At the r²SCAN level, Pd5Ge (space group Cmmm) shows a g(E_F) of 0.53 per eV per atom. According to r²SCAN, monoclinic Hf3Pt4Zn2 (space group No. 12) has a g(E_F) of 0.50 per eV per atom. According to r²SCAN, rhombohedral La4MgZn2 (space group No. 166) has a g(E_F) of 1.02 per eV per atom. At the r²SCAN level, HfZr2NiRh2Al3 (space group Amm2) shows a g(E_F) of 0.49 per eV per atom. According to r²SCAN, tetragonal Ba2O6SnTa (space group No. 87) has a g(E_F) of 0.21 per eV per atom. At the r²SCAN level, HfZrRhCu (space group F-43m) shows a g(E_F) of 0.78 per eV per atom. At the r2SCAN+rVV10 level, trigonal Mo3S4Te2 (space group No. 156) shows a g(E_F) of 0.087 per eV per atom. At the r²SCAN level, rhombohedral Co3Ge2Zr2 (space group No. 160) shows a g(E_F) of 0.59 per eV per atom.